Computed values

B2GP-PLYP-D3(BJ)//ωB97X-D3(BJ) run on As(NH2)⁺ + NH2 + 2e⁻ channel in electron ionization of gas-phase As(NH2)2 (remark: not checked against measurements) finished: thermochemical threshold energy at 0 K = 10.24 eV
ωB97X-D3(BJ) run on gaseous WF3Cl⁻, doublet, anion of: chlorotrifluorotungsten finished: Hirshfeld charge on the W atom = 0.18 e, least positive Hirshfeld charge on one F atom = -0.32 e, most positive Hirshfeld charge on one F atom = -0.25 e, Hirshfeld charge on the Cl atom = -0.37 e, Hirshfeld spin population on the W atom = 0.85, lowest Hirshfeld spin population on one F atom = 0.00
HISS + transition-state theory with r2SCAN prefactors run on interstitial H in amorphous In-Ga-Zn oxide (In:Ga:Zn = 3:2:1), 174-atom sample no. 6 (remark: a learned potential made the glass; the activation energy is too high, to judge by measurements) finished: log10 of the defect's diffusivity in cm²/s (charge +1, at 100 °C) = -20.8, log10 of the defect's diffusivity in cm²/s (charge +1, at 200 °C) = -16.6, log10 of the defect's diffusivity in cm²/s (charge +1, at 300 °C) = -13.9, log10 of the defect's diffusivity in cm²/s (charge +1, at 400 °C) = -12.0
HSE06-D3(BJ)//r2SCAN+rVV10 run on amorphous HfO2 with 6.7 OH per 100 Å² of surface, reaction O-[C8H11O2Si]* + Hf(NMe2)4 → O-Hf(NMe2)3* + [C8H11O2Si]NMe2* (Hf(NMe2)4 = tetrakis(dimethylamido)hafnium) at a full inhibitor layer of trimethoxy(phenyl)silane (bound by SiPh(OMe)3 + H* → SiC8H11O2* + CH4O; 2.5 per nm²), less one molecule per cell,, 1.19 nm² cell (remark: not checked against measurements; one patch of a glass that a learned potential made; the reference layer relaxed to a lower form) finished: reaction energy (from the separated reactants to the adsorbed products) = 0.17 eV
r2SCAN+rVV10 run on polar orthorhombic (Pca21) ZrO2 with Ti on 6.25% of the cation sites, (001) film at -3% biaxial strain, one quasi-random Zr30Ti2O64 cell, uniform polarization reversal with the polar and spacer layers swapping roles finished: volume per cation site (at the transition state) = 32.26 Å³, calculated band gap (at the transition state) = 3.48 eV
RPBE on rescaled PBEsol geometries run on CoAl (Pm-3m), freestanding 1.2-nm-thick (110)-oriented thin film, 6 atomic layers, with 8.9 F atoms/nm² adsorbed in an ordered layer on the top face, 300 K, current along [1-10] (remark: not checked against measurements) finished: ballistic conductance per width (Fermi level shifted by -0.2 eV) = 6.61 G₀/nm, ballistic conductance per width (Fermi level shifted by -0.1 eV) = 6.33 G₀/nm, ballistic conductance per width (Fermi level shifted by +0.1 eV) = 4.74 G₀/nm, ballistic conductance per width (Fermi level shifted by +0.2 eV) = 5.16 G₀/nm
r2SCAN run on low-density amorphous InGaZnO4 (5.24 g/cm³), O atom (bonded to 1 Ga and 2 Zn; 3.16 Å from the defect) at interstitial H (charge -1; as a hydroxyl; nearest metals Zn at 2.3 Å, Zn at 2.6 Å, In at 2.9 Å, In at 3.0 Å and In at 3.3 Å) (remark: such values missed their lab check; a learned potential made the glass; metals trap two of the electrons, and in HSE06 such forms are almost never as stable as charge +1) finished: quadrupole coupling C_Q of ¹⁷O = 4.12 MHz, field-gradient asymmetry η = 0.53
ωB97M-V//ωB97X-D3(BJ) run on the gas-phase dissociation Se(SiH3)2⁺ → Se(SiH3) + SiH3⁺ (remark: not checked against measurements) finished: dissociation energy at 0 K = 2.47 eV
rev-vdW-DF2 run on the reaction MoCl4* + Si* → MoCl3* + SiCl* on Si-terminated tetragonal MoSi2(112) (remark: the surface itself rearranges) finished: Mo-Cl distance in the transition state (breaking bond) = 2.76 Å, Cl-Si distance in the transition state (forming bond) = 2.32 Å, magnitude of the transition state's imaginary frequency (rigid slab) = 71 cm-1, net Bader charge on the adsorbate in the transition state = -0.95 e, zero-point correction to the forward barrier = 0.00 eV
B3LYP-D4/C-PCM with 12 explicit outer waters run on [Ba(C2H4O7P2)(H2O)4]²⁻(aq), capped trigonal prismatic, singlet, ligand bound by 3 phosphoryl O, protonated at alcohol O; ligand, in any protonation state: 1-hydroxyethane-1,1-diphosphonate finished: mean bond length from Ba to the ligand's phosphoryl O = 2.756 Å, mean bond length from Ba to water = 2.857 Å, number of hydrogen bonds donated to the outer waters = 5, number of hydrogen bonds accepted from the outer waters = 13
r2SCAN run on Mo (Im-3m), interstitial N atom (N_i), in the lowest form on its migration path (remark: the same calculation in PBEsol missed its lab check) finished: relaxation volume = 7.9 Å³
r2SCAN with semicore states run on amorphous In-Ga-Zn oxide (In:Ga:Zn = 5:1:3), In atom (bonded to 6 O at 2.10 to 2.29 Å), defect-free, quenched sample 3 (remark: such values missed their lab check, which had only other elements; a learned potential made the glass) finished: quadrupole coupling C_Q of ¹¹⁵In = 244 MHz
PBE0-D3(BJ) run on gas-phase reaction Co(MeCp)(chd) + NH3 → Co(NH2)(chd) + MeCpH, chd: 1,3-cyclohexadiene finished: magnitude of the transition state's imaginary frequency = 418 cm-1, N-H distance in the transition state (breaking bond) = 1.651 Å, Co-C distance in the transition state (breaking bond) = 3.043 Å, C-H distance in the transition state (forming bond) = 1.193 Å, Co-N distance in the transition state (forming bond) = 1.899 Å
HSE06 on r2SCAN geometries run on indium gallium oxide (amorphous, 1 In per 1 Ga), O atom (bonded to 3 In; to 4 In without the defect; 2.69 Å from the defect) at an O vacancy holding one H (charge -1; as H on metal; the missing O was bonded to 3 In; nearest metals In at 1.6 Å, In at 2.1 Å, Ga at 3.1 Å, In at 3.5 Å and In at 3.6 Å) (remark: such values missed their lab check; a learned potential made the glass; it may ionize in a larger cell; metals trap two of the electrons, and in HSE06 such forms are almost never as stable as charge +1) finished: quadrupole coupling C_Q of ¹⁷O = 4.77 MHz
transition-state theory on ωB97M-V//r2SCAN+rVV10 with a CCSD(T) cluster correction run on α-cristobalite SiO2(101) with 4.9 single silanols per nm², reaction O-SiH(NMe2)2* → O-SiH2(NMe2)* + MeN=CH2 (β-hydride elimination; following O-H* + SiH(NMe2)3 → O-SiH(NMe2)2* + HNMe2; the grafted Si is bonded to one O of the surface), 1.63 nm² cell (remark: not checked against measurements; a lower path may exist) finished: log10 of the rate constant of crossing the barrier in s⁻¹ (100 °C) = -30.5, log10 of the rate constant of crossing the barrier in s⁻¹ (200 °C) = -21.5, log10 of the rate constant of crossing the barrier in s⁻¹ (300 °C) = -15.6, log10 of the rate constant of crossing the barrier in s⁻¹ (400 °C) = -11.4
r2SCAN run on zinc-blende GeSi (F-43m), interstitial Fe atom (Fe_i) finished: distance from the Fe atom to its nearest neighbour, Si (charge +1) = 2.41 Å